Calculations on Y6C2O2N in C2/m with r2SCAN meta-GGA yield a resistivity at 300 K of a square wire 8 nm wide in r2SCAN, with any correction for spin-orbit coupling of 65.2 μΩ cm, a Drude lifetime of the electrons at 300 K in r2SCAN, with any correction for spin-orbit coupling of 18.0 fs, a phonon-limited resistivity at 77 K by Ziman's formula in r2SCAN, with any correction for spin-orbit coupling of 2.67 μΩ cm, a plasma energy in r2SCAN of 2.79 eV, a rise of the phonon-limited resistivity with temperature at 300 K in r2SCAN, with any correction for spin-orbit coupling of 0.436 % per K and a ratio of the highest to the lowest resistivity by direction in r2SCAN, with any correction for spin-orbit coupling of 1.28. With r2SCAN meta-GGA, we obtain for CoBeB in P-62m (remark: the magnetic order is undecided) a net magnetic moment of 0.06 μB per atom. With r²SCAN+DMFT at 600 K with no U on the anions, we obtain for ScTi2N3 in I4/mmm, No. 139 (double counting: following, bands: r2scan, kelvin: 600, wavelength: 633) a paramagnet's gap in DMFT's optics of 0.0 eV, a reflectance at 633 nm by DMFT of 53 %, an absorption coefficient at 633 nm by DMFT of 36.4 per μm, a weight of the conductivity under 0.5 eV by DMFT, as a share of the bands' of 93 %, a solar absorptance of a metal's flat surface by DMFT of 41 % and a daylight transmittance of a 10 nm film by DMFT of 75 %. With HSE06 hybrid DFT, we obtain for HfW2O8 in C2/m, No. 12 a formation energy of -2.47 eV per atom. Calculations on the (10-11) surface of ScHf2N3 in P63mc with r2SCAN meta-GGA yield a surface energy of 2.15 J/m². With r2SCAN meta-GGA, we obtain for Nd14Cu2P6S7 in P6_3/mmc, No. 194 (remark: 4f moments left out) a net magnetic moment of 0.00 μB per atom. With r2SCAN meta-GGA, we obtain for K2SnNb3O8F in Cm, No. 8 a spin polarisation of the current, negative for the minority spin of 0.00 %, a lowest plasma frequency of any direction of 3.17 eV, a highest plasma frequency of any direction of 3.40 eV, a resistivity times mean free path of 22.2 10⁻¹⁶ Ω m², a resistivity times mean free path, along the best axis of 21.4 10⁻¹⁶ Ω m² and a resistivity times mean free path, along the worst axis of 22.9 10⁻¹⁶ Ω m². With r2SCAN meta-GGA, we obtain for InF3 in R-3c a hole mass in the lightest direction of 5.20 mₑ, a hole mass in the heaviest direction of 6.39 mₑ, a distance from the holes' edge to the other spin's of 0.00 eV and a holes' distance to the next band at their edge of 0.07 eV. With the bands' velocities (r²SCAN, with PBEsol's spin-orbit correction), we obtain for MgIr8Al7 in P4/mmm, No. 123 a plasma energy in r2SCAN of 4.28 eV. With HSE06 hybrid DFT, we obtain for ZnCoS2 in Pmc21 a calculated band gap of 3.27 eV. Calculations on Zr2B2N in P-6m2, No. 187 with r2SCAN meta-GGA yield a density of 6.59 g/cm³, an energy above competing phases of 38 meV/atom, a cohesive energy of 7.09 eV/atom and a states at Fermi level of 0.20 per eV per atom. With r2SCAN meta-GGA, we obtain for a (110)-oriented surface of GeAs in Pnnm, No. 58 a surface energy of 0.33 J/m².